Computed values

Compound  Symmetry  System  Method  Remark  Result
the reaction Ru(CH3)F4* → RuF4* + CH3* on Al-terminated RuAl(100)  -  -  optB88-vdW//rev-vdW-DF2  this method puts whole depositions too far uphill  reaction energy at infinite separation of the adsorbed species -0.32 eV
reaction 2 TaCl5(g) + 6 [Al(CH3)2Cl]2(g) → Ta2Al(s) + 11 Al(CH3)Cl2(g) + 13 CH3(g)  -  -  CCSD(T) with measured sublimation enthalpies and rev-vdW-DF2's formation energy of the solid  -  enthalpy change of the reaction at 298 K 25.76 eV
alpha-Ga2O3  -  N substitutional on O, defects of charge -1, no scattering by free electrons or holes, mean over crystal directions  r2SCAN + T-matrix and Boltzmann transport  this method missed its lab check on dopants that give free carriers; the defect's scattering is probably a little low  concentration of defects at which the phonon thermal conductivity at room temperature falls by 10% 5.2e+20 cm^-3
monoclinic P21/c ZrO2  -  epitaxial constraint: polar phase (001), biaxial strain -3%, orientation chosen by lowest energy for this phase  RPA@r2SCAN on r2SCAN+rVV10 geometries  not checked against measurements  film energy relative to the polar orthorhombic phase (Pca2_1) film -27.5 meV per formula unit
β-ZrF4 (100) surface  -  reaction Zr* + F* + Zn(C2H5)2(g) → Zr(C2H5)* + ZnF(C2H5)(g) at a top Zr atom (originally bonded to 6 F), 1.54 nm^2 surface supercell  RPBE//r2SCAN+rVV10  not checked against measurements  reaction energy of ligand uptake 1.29 eV
c-CCCH2CH2CCHCH2CH/Ir(111)  -  -  rev-vdW-DF2  -  total net Bader charge summed over the adsorbate atoms -0.48 e; work function shift on adsorption at 1 adsorbate per 1.03 nm² -1.16 eV; harmonic ν_max of the adsorbate 3000 cm-1
wurtzite AlN alloyed with Sc at 33.3% of the cation sites  -  (0001) thin film, in-plane biaxial strain +2%, one Al32Sc16N48 quasirandom supercell, homogeneous ferroelectric switching along the path through the planar h-BN-like configuration  r2SCAN+rVV10  -  spontaneous polarization P_s (half the switched charge along c) 95.1 μC/cm²; average anion displacement during polarization switching, measured against the cations 0.891 Å; average effective charge carried by an anion during switching -3.10 e
gas-phase dissociation BH3(py) → BH3 + pyridine  -  py: pyridine  r2SCAN-D4//ωB97X-D3(BJ)  not checked against measurements  BDE at 0 K 1.49 eV
loss of F⁻ from gaseous SeF3⁻ to give SeF2  -  -  ωB97M-V//ωB97X-D3(BJ)  not checked against measurements  energy of dissociation at 0 K 2.51 eV
clean (100) surface of TiN  -  reaction Mo(NMe2)4 → C8H23MoN4* + H* (by C-H scission, on the surface's metal atoms; Mo(NMe2)4 = tetrakis(dimethylamido)molybdenum) at a full inhibitor layer of aniline (bound by aniline → C6H6N* + ½ H2; 4.5 per nm²), less one molecule per cell,, 1.78 nm² surface unit cell, gas-phase pressure of 10 Pa  transition-state theory on optB88-vdW//r2SCAN+rVV10  not checked against measurements; from a constrained structure, not a true saddle; with estimated vibrations  activation energy for reaction out of the adsorbed state from the Arrhenius equation at 250 °C 1.74 eV; log10 of the surface reaction rate constant relative to the adsorbed state, k in s⁻¹, T = 250 °C -8.7; log10 of the reaction probability at 250 °C -18.1
reaction Al(CH3CH(CH2)CH3)(acac)* → Al(acac)* + CH3CH(CH2)CH3* on Al-terminated θ-CuAl2(001)  -  acac: acetylacetonate  harmonic transition-state theory on RPBE//rev-vdW-DF2  the surface itself rearranges  log10 k_b (s⁻¹ per site, unit coverages) at 300 °C 11.0
wurtzite AlN  P63mc  O on N's site next to Si on Al's site, charge 0, atom: Al with 1 O at 1.81 Å and 3 N at 1.89 to 1.91 Å, 1.8 Å from the defect  r2SCAN ΔSCF  such values missed their lab check, which had only other elements  Al 2p core-electron binding energy shift (ΔCEBE) relative to the pristine lattice 0.19 eV; initial-state contribution to the Al 2p core-level shift relative to the perfect crystal 0.22 eV; core-hole screening component of the aluminum 2p XPS chemical shift vs. the defect-free crystal -0.03 eV
sublimation 1/2 Mn2(C4H14NSi2)4(s) → MnC8H28N2Si4(g) (C4H14NSi2 has SMILES C[SiH](C)[N-][SiH](C)C)  -  molecular solid, P-1, 1 f.u. per primitive cell  PBE0-D4//rev-vdW-DF2  the same calculation in rev-vdW-DF2 missed its lab check on differences between like compounds; the crystal's bond lengths may be wrong, to judge by measurements  electronic energy change on sublimation (no vibrational terms) 176.7 kJ/mol; molar enthalpy of sublimation at T = 298 K, taken as the electronic sublimation energy minus 2RT 171.8 kJ/mol
Pt(111) whose terrace holds 0.9 O atoms per nm²  -  etch step *Pt + *O → PtO(g) (the Pt is an adatom, and takes O from the terrace), 1.07 nm^2 surface supercell  r2SCAN+rVV10  not checked against measurements; its electronic state is in doubt; the product is barely a minimum  reaction energy to the adsorbed products, before desorption 0.58 eV
N dopant at the O site of amorphous Ga-Zn-O with cation ratio Ga:Zn = 2:1  -  at the position of a host O atom formerly bound to Ga (1.84 Å), Ga (1.86 Å) and Ga (1.89 Å)  HISS  a learned potential made the glass; not checked against measurements, and a related check on crystals missed; a single hole may be bound too weakly; one site in one model  effective correlation energy U 0.58 eV
CHCCH adsorbed on the Ni/Si-terminated NiSi(111) surface  -  -  RPBE//rev-vdW-DF2  the same calculation in rev-vdW-DF2 missed its lab check  formation energy relative to CH4(g) and H2(g) 4.26 eV